Calculated properties

tetragonal CaHfIr$_2$Sc (I-4m2); r²SCAN; color coordinate L* 74; CIELAB a* -1; colour coordinate b* 4; C* 4